GeSi$_{4}$C in Cm by DFT (LDA) => N(E) within ~0.2 eV of E$_{F}$ 0.071 states/eV per atom
SnGeBi$_{4}$Se$_{4}$Te$_{4}$, point defect $\mathrm{Sn_{Bi}}$ (q = 0) (site 2 of 4) in a sheet, 28-atom cell by DFT (LDA) (remark: doubtful) => vacuum work function 5.35 eV
Zn$_{5}$S$_{2}$Se$_{2}$Te in Imm2, (100) face, 8.0 Å film by r2SCAN+D3(BJ) (remark: doubtful: it includes the strain energy of another functional's geometry) => specific surface energy 0.54 J/m^2
hafnium zirconium selenide (HfZr$_{2}$Se$_{6}$) in R-3, 2D form, 2 layers by HSE06@PBE => theoretical direct gap E$_{g}$,dir 2.067 eV